Calculated properties

According to mBEEF, CaRuPtSi2 (space group I-4m2) has a N(E) within ~0.4 eV of E_F of 0.319 states/eV per atom.
At the HSE06 level, Sn substituting for As in lautite (CuAsS) (space group Pnma) (1 in 16) shows a N(E) within ~0.4 eV of E_F of 0.111 states/eV per atom.
At the HSE06 level, a neutral Ca vacancy (15-fold site) in Ca2GaAl2 (space group C2/m) (30-atom cell) shows a N(E) within ~0.4 eV of E_F of 0.393 states/eV per atom.
At the MS0 level, a neutral B interstitial in LaAu4Sb (space group F-43m) (24-atom cell) shows a N(E) within ~0.4 eV of E_F of 0.375 states/eV per atom.
At the HSE06 level, a Li substitutional on Ga (4-fold site) in Sr2Pt4Ga3Bi (space group C222) (substituted fraction x = 1/9) (remark: doubtful: it relaxed to a cell whose proportions differ from the given one's by over 8%) shows a N(E) within ~0.4 eV of E_F of 0.324 states/eV per atom.
At the LDA level, CoNi5S8 (space group F-43m) shows a N(E) within ~0.4 eV of E_F of 0.604 states/eV per atom.
According to r²SCAN+D3(BJ)-ATM, Ga substituting for Al (next to 12 Ti) in Ti8Al3 (space group C2/m) (1 in 9) has a N(E) within ~0.4 eV of E_F of 0.966 states/eV per atom.
According to HSE12s, Ca2Pd3Sb (space group P63/mmc) has a N(E) within ~0.4 eV of E_F of 0.432 states/eV per atom.
At the HSE06 level, Ba6RhPd2Au (space group R3) (remark: doubtful: the cells may differ in a second way, such as a distortion that only some of them made, so their differences needn't come from the stated change) shows a N(E) within ~0.4 eV of E_F of 0.522 states/eV per atom.
At the HSE06 level, In substituting for Sn in PdNi2Sn (space group P4/mmm) (25% In) shows a N(E) within ~0.4 eV of E_F of 0.558 states/eV per atom.
According to GGA-PBEsol, a neutral native Pd interstitial in LaPd4P2 (space group P42/mnm) (28-atom simulation cell) has a N(E) within ~0.4 eV of E_F of 0.535 states/eV per atom.
According to HISS, a vanadium substitutional on Co in Co2B (dicobalt boride) (space group I4/mcm) (doped with 25% vanadium) has a N(E) within ~0.4 eV of E_F of 0.271 states/eV per atom, a DOS spin polarization near E_F of 5.29 %, a net spin magnetisation per cell of 5.121 μB and a largest atomic spin magnetic moment of 1.794 μB.
According to optPBE-vdW, an As substitutional on Te (site 1 of 3) in Ba2AlTe4 (space group P21/m) (substituted fraction x = 1/16) (remark: doubtful) has a N(E) within ~0.4 eV of E_F of 0.210 states/eV per atom.
According to HSE06, the neutral O vacancy (site 1 of 2) in FeSb2O6 (space group P42/mnm) (36-atom simulation cell) (remark: doubtful: the run may have ended in a false, metastable or unconverged electronic or spin state) has a N(E) within ~0.4 eV of E_F of 0.116 states/eV per atom, a DOS spin polarization near E_F of -60.60 %, a net spin magnetisation per cell of 17.18 μB and a largest atomic spin magnetic moment of 3.916 μB.
At the GGA-PBEsol level, Sc7TaAg4Zn4 (space group I4/mmm) (small pair separation) shows a N(E) within ~0.4 eV of E_F of 0.898 states/eV per atom and a binding energy E_b of the defect pair (negative for attraction) of -0.322 eV.
At the optPBE-vdW level, a Sb substitutional on Sn (next to 2 Ge and 2 Sn) in Si2GeSn (space group Pmm2) (substituted fraction x = 1/8) shows a N(E) within ~0.4 eV of E_F of 0.201 states/eV per atom.